B1 Ga2 P3 (space group #44) by DFT (PBEsol) → formation energy -0.29 eV per atom
Ba1 La2 Zr1 (space group #187) by DFT (PBEsol) → formation energy 0.23 eV per atom
Al2 Ga2 N1 Sb3 (space group #6) by r2SCAN meta-GGA (remark: doubtful: it includes the strain energy of another functional's geometry) → formation energy -0.09 eV per atom
GeBi2In2Se7 (space group P-3m1) by rev-vdW-DF2 → formation energy -0.40 eV per atom
S1 Se1 Zr1 (space group #156) by DFT-LDA → formation energy -1.52 eV per atom
S4 Te4 V1 W3 (space group #6) by PBE+D3(BJ) → formation energy -0.48 eV per atom
As1 Ga3 P1 Sb1 (space group #156) by r2SCAN meta-GGA (remark: doubtful: it includes the strain energy of another functional's geometry) → formation energy -0.34 eV per atom
Ge1 Pd2 Si1 (space group #26) by MACE-MPA-0 (machine-learned potential) → formation energy -0.49 eV per atom
Bi1 Hf2 K1 S6 (space group #123) by LAK (remark: doubtful: it includes the strain energy of another functional's geometry) → formation energy -1.21 eV per atom
In1 S1 (space group #12) by rev-vdW-DF2 (remark: doubtful: it includes the strain energy of another functional's geometry) → formation energy -0.61 eV per atom [expt.: In1 S1 (Pnnm): formation enthalpy = -33 kcal/mol (298 K)]
Sn3S2Se (space group P-3m1) by optB88-vdW → formation energy -0.57 eV per atom
Ru6MoSi6 (space group P6/mmm) by r2SCAN meta-GGA → formation energy -0.24 eV per atom
C1 Mo3 N3 Ti1 (space group #156) by r2SCAN meta-GGA → formation energy -0.77 eV per atom
La7 Rh3 (space group #186) by AM05 (remark: doubtful: it includes the strain energy of another functional's geometry) → formation energy -0.45 eV per atom
Nb1 O6 Sn1 Sr2 (space group #123) by r2SCAN meta-GGA → formation energy -2.74 eV per atom
Hg1 Pb3 Se4 (space group #6) by DFT (PBEsol) → formation energy -0.31 eV per atom
Mo1 Pt1 S3 Se1 (space group #6) by r2SCAN+D3(BJ) → formation energy -0.29 eV per atom
Ga12 Lu4 Ni1 (space group #229) by DFT (PBE) → formation energy -0.51 eV per atom
Hf1 O6 Pb2 Sn1 (space group #25) by DFT (PBEsol) → formation energy -2.08 eV per atom
Al1 In3 N6 Sc2 (space group #10) by WC (remark: doubtful: it includes the strain energy of another functional's geometry) → formation energy -0.75 eV per atom
Ru11Rh (space group Pmm2) by SevenNet-l3i5 (machine-learned potential) → formation energy 0.00 eV per atom
Al1 B1 N2 (space group #51) by DFT (PBEsol) (remark: doubtful: it includes the strain energy of another functional's geometry) → formation energy -0.86 eV per atom
Ga1 K1 O4 Sn1 (space group #173) by MACE-MPA-0+D3(BJ) (machine-learned potential) → formation energy -1.87 eV per atom
Al1 N7 Sc4 Y2 (space group #107) by PET-OMAD-S+D3(BJ) (machine-learned potential) → formation energy -1.92 eV per atom
Ba1 Mo1 S3 (space group #194) by PET-OMat-S (machine-learned potential) → formation energy -1.19 eV per atom
Ag2 Au1 Cu2 In7 (space group #3) by DFT-LDA (remark: doubtful: it includes the strain energy of another functional's geometry) → formation energy -0.01 eV per atom
Mo1 O5 W1 (space group #107) by DFT (PBEsol) (remark: doubtful: it includes the strain energy of another functional's geometry) → formation energy -1.88 eV per atom
WMoGeSi3 (space group P4mm) by SCAN (remark: doubtful: it includes the strain energy of another functional's geometry) → formation energy -0.28 eV per atom
Ge2 Si1 Sn1 (space group #3) by DFT-LDA → formation energy 0.22 eV per atom
B82 Ni$_{2}$In by DFT (PBEsol) (remark: doubtful: it includes the strain energy of another functional's geometry) → formation energy -0.02 eV per atom
In1 Na1 (space group #221) by MS2 (remark: doubtful: it includes the strain energy of another functional's geometry) → formation energy -0.03 eV per atom
Ta2Se5 (space group Pbam) by SevenNet-l3i5+D3(BJ) (machine-learned potential) (remark: doubtful: it relaxed to a cell whose proportions differ from the given one's by over 8%) → formation energy -0.38 eV per atom